DFT-LDA predicts that a neutral scandium-on-tellurium antisite defect in Sc₂SbTe (space group R3m, #160) (28-atom cell) has a density of states within about 0.4 eV of the Fermi level of 0.797 states/eV per atom.
r2SCAN meta-GGA gives palladium-site gold (site 1 of 4) in Hf₂Pd₉Sn (space group P4/mmm, #123) (1 in 18) a density of states within about 0.4 eV of the Fermi level of 0.241 states/eV per atom.
OFR2 gives Sc₃GeS₂ (space group P3̄m1, #164) a density of states within about 0.4 eV of the Fermi level of 0.409 states/eV per atom.
r2SCAN+rVV10 gives scandium-site yttrium (site 2 of 4) in Sc₆CoAg₂ (space group Amm2, #38) (1 in 18) (remark: doubtful: the cells may differ in a second way, such as a distortion that only some of them made, so their differences needn't come from the stated change) a density of states within about 0.4 eV of the Fermi level of 1.240 states/eV per atom.
OFR2 gives a (100)-oriented surface of SrRh₂As₂ (space group P2₁/c, #14) (8.4 Å film) a density of states within about 0.4 eV of the Fermi level of 0.418 states/eV per atom.
HSE06 hybrid DFT predicts that Cu3HgCo4S8 (space group R-3m) has a density of states within about 0.4 eV of the Fermi level of 0.277 states/eV per atom.
GAM predicts that MoCo2Al (space group P4/mmm) has a density of states within about 0.4 eV of the Fermi level of 0.681 states/eV per atom.
HISS gives SrZn4Si3 (space group P4/mmm) a density of states within about 0.4 eV of the Fermi level of 0.157 states/eV per atom.